Crystal	Space group	Theory	Result
Sc6PdIn3	P21/m	r2SCAN	n(In 5p) per atom summed over filled states 2.6; mean energy of the filled indium 5p states measured from the Fermi level -2.23 eV
BiC2GaHf4	No. 187	r2SCAN	ΔHf -0.7 eV/atom
Ba3F8Pb	No. 139	r2SCAN	electron band mass 1.40 mₑ
Ag3Zn2	No. 43	r2SCAN	L* value 89; CIELAB a* (+ red, − green) -2; yellowness (b*) 1; metric chroma C*ab 3
Fr3Sb	No. 225	r²SCAN+rVV10 shifted to the HSE06 gap	long-wavelength index of refraction 2.89; high-frequency dielectric constant ε∞ 8.36; refractive index n (λ = 589 nm) 3.52; photon energy hν at the 1 per micron onset of direct absorption 1.15 eV; computed absorption onset relative to the band gap 0.50 eV; photon energy hν at the 10 per micron onset of direct absorption 1.65 eV
Zr2TiPdN	P4/mmm	r2SCAN	N_4d(EF) of Zr in states/(eV·Zr atom) 0.78; N_3d(EF) of Ti in states/(eV·Ti atom) 1.14; N_4d(EF) of Pd in states/(eV·Pd atom) 0.31; N_2p(EF) of N in states/(eV·N atom) 0.030
AuCCoSc2	No. 123	r2SCAN	density of states at the Fermi level 0.41 per eV per atom
Cl6KLiRu	No. 163	r²SCAN+rVV10	Ru–Cl nearest-neighbor distance 2.34 angstrom; Li–Cl nearest-neighbor distance 2.51 angstrom; K–Cl nearest-neighbor distance 3.07 angstrom
CoHo8In3	No. 186	r2SCAN	average Bader volume of Ho 20.8 Å^3; average Bader volume of Co 31.0 Å^3; average Bader volume of In 39.9 Å^3
AuGa2Pd2	No. 127	r2SCAN	magnitude of the Ga quadrupole coupling constant 14.1 MHz; Ga NQR frequency ν_NQR (highest line) 7.27 MHz
Fe2CuGe2	Pmma	r2SCAN	reflectivity (450 nm) 54 %; reflectivity (550 nm) 54 %; reflectivity (633 nm) 51 %; reflectivity (650 nm) 51 %
AgRbSe	No. 194	r²SCAN+rVV10	V/N 29 Å3/atom
CdNi	No. 227	r2SCAN	optical dielectric constant (real part, 633 nm) -11; imaginary part of the dielectric function at 633 nm 17
Na4Np3S8Th	No. 166	r2SCAN	absolute local spin moment on Np including SOC 3.58 μB; net spin moment with SOC 12.60 μB per formula unit
CuSeO3	P21/m	r²SCAN+rVV10	single-crystal elastic constant C11 54.5 GPa; single-crystal elastic constant C12 7.6 GPa; single-crystal elastic constant C13 14.7 GPa; single-crystal elastic constant C22 50.7 GPa; single-crystal elastic constant C23 21.6 GPa; single-crystal elastic constant C33 70.5 GPa
Tl2GeOS2	P-1	r²SCAN+rVV10 shifted to the HSE06 gap	refractive index for 589 nm light polarised at an angle of 19° to the a-axis 2.61; n at 589 nm along the indicatrix axis 7° from the crystallographic c axis 2.68; refractive index n at 14° from [010] (λ = 589 nm) 2.76
C16H14IN5	No. 4	r²SCAN+rVV10	effective mass of holes in the b direction 6.7 mₑ; hole mass 4° off the a-axis 9.4 mₑ; effective mass of holes at 4° to the ab-plane normal 41 mₑ
Am2CoFeO6	No. 14	r²SCAN+U	total magnetic moment per atom 0.7 μB per atom
AsBiNa2Se4	No. 10	r²SCAN+rVV10 shifted to the HSE06 gap	principal refractive index at 589 nm (axis nearly normal to the ab plane) 3.60; refractive index for 589 nm light polarised at an angle of 8° to the a-axis 4.58; b-axis refractive index at 589 nm 4.95
FeNbRuSc	No. 99	r2SCAN	logarithmic volume derivative of the magnetic moment 3.25; bulk modulus under hydrostatic loading 161 GPa
La6Mg5Sb	Cmmm	r2SCAN	absorptive part of the interband relative permittivity at 0.5 eV 43; absorptive part of the interband relative permittivity at 0.75 eV 37; absorptive part of the interband relative permittivity at 1 eV 37; absorptive part of the interband relative permittivity at 1.25 eV 38; absorptive part of the interband relative permittivity at 1.5 eV 30; absorptive part of the interband relative permittivity at 2 eV 18
GaGe3La2Ni4	No. 115	r2SCAN	optical dielectric constant (real part, 633 nm) -2.9; imaginary part of the dielectric function at 633 nm 13
PtYb2	No. 62	r2SCAN	mean net atomic charge of Yb from Bader analysis 1.18 e; mean net atomic charge of Pt from Bader analysis -2.37 e
AsBaCdF	No. 129	r2SCAN	mn* parallel to the (001) plane 0.19 mₑ; me* along c 1.6 mₑ
AlCl4FK2	No. 123	r²SCAN+rVV10	V/N 24 Å3/atom
KRh2Se4	No. 10	r²SCAN+rVV10	reflectivity (450 nm) 40 %; reflectivity (550 nm) 37 %; reflectivity (633 nm) 36 %; reflectivity (650 nm) 36 %
Cu8MnZn2	No. 2	r2SCAN	largest sphere-integrated spin magnetic moment 3.84 μB
B5Ru3Sr2	No. 5	r2SCAN	unscreened Drude plasma energy 2.57 eV; lowest unscreened intraband plasma energy over electric-field directions 1.80 eV; lowest bulk plasmon energy 16.19 eV; solar energy absorption of an opaque layer 56 %; VLT (10 nm film) 32 %; hyperbolic bandwidth 0.00 eV
Ag2F3H	No. 2	r²SCAN shifted to the HSE06 gap	long-wavelength index of refraction 1.73; high-frequency dielectric constant ε∞ 3.00; refractive index n (λ = 589 nm) 1.77; long-wavelength birefringence 0.089; birefringence value (Δn) at λ = 589 nm 0.104; photon energy hν at the 1 per micron onset of direct absorption 3.20 eV
Cl6LiPbU	No. 163	HSE06	computed lowest direct bandgap 2.59 eV
AgBr6Fr2La	No. 225	r²SCAN+rVV10	mean net atomic charge of Fr from Bader analysis 0.88 e; mean net atomic charge of Ag from Bader analysis 0.56 e; mean net atomic charge of La from Bader analysis 1.97 e; mean net atomic charge of Br from Bader analysis -0.71 e
Nb6NiSn2	P-62m	r2SCAN	absorptive part of the interband relative permittivity at 3 eV 20; absorptive part of the interband relative permittivity at 5 eV 9.7